DFT-LDA predicts that the (100) surface of LaSb2 in P4/nmm (4.5 Å film) (remark: doubtful: it includes the strain energy of another functional's geometry) has a γ$_{surf}$ of 0.86 J m⁻². PET-OMat-S+D3(BJ) (machine-learned potential) gives the (010) surface of Ga6PAs5 in Cm (11.9 Å film) a γ$_{surf}$ of 0.81 J m⁻². DFT (PBEsol) predicts that the (100) surface of Sc-Hf-Ir compound ScHfIr$_{2}$ in I4/mmm (6.6 Å thin film) has a γ$_{surf}$ of 2.02 J m⁻². DFT (PBEsol) gives the (11-20) surface of InAlAs2 in P3m1 (8.3 Å film) a γ$_{surf}$ of 0.56 J m⁻². optB88-vdW predicts that the (11$\bar{2}$0) surface of Pt-Ag compound Pt$_{2}$Ag in P$\bar{3}$m1 (12.4 Å thin film) (remark: doubtful: it includes the strain energy of another functional's geometry) has a γ$_{surf}$ of 1.82 J m⁻². DFT (r2SCAN) gives the (10-11) surface of Sc4IrCo2 in R-3m (11.2 Å film) a γ$_{surf}$ of 1.67 J m⁻². r²SCAN+SOC gives the (11-20) surface of La3GeS2 in P-3m1 (6.4 Å film) (remark: doubtful: it includes the strain energy of another functional's geometry) a γ$_{surf}$ of 1.15 J m⁻². hybrid DFT (HSE06) predicts that the (11$\bar{2}$0) surface of Ti-Ni-Cu compound Ti$_{2}$Ni$_{3}$Cu in P$\bar{3}$m1 (4.1 Å thin film) (remark: doubtful: it includes the strain energy of another functional's geometry) has a γ$_{surf}$ of 1.86 J m⁻². PET-OMat-S (machine-learned potential) gives the (100) surface of In$_{2}$Ga$_{2}$AlN$_{5}$ (indium gallium aluminum nitride) in C2 (3.7 Å thin film) a γ$_{surf}$ of 1.99 J m⁻². DFT (PBEsol) predicts that the (100) surface of Ag3SiTe4 in I-42m (9.2 Å film) (remark: doubtful: the cells may differ in a second way, such as a distortion that only some of them made, so their differences needn't come from the stated change) has a γ$_{surf}$ of 0.36 J m⁻². DFT-LDA gives the (100) surface of Ni8In in I4/mmm (7.6 Å film) (remark: doubtful: it includes the strain energy of another functional's geometry) a γ$_{surf}$ of 2.97 J m⁻². SevenNet-l3i5 (machine-learned potential) predicts that the (010) surface of Ti$_{2}$WMoC$_{4}$ (titanium tungsten molybdenum carbide) in C2/m (4.6 Å thin film) has a γ$_{surf}$ of 3.06 J m⁻².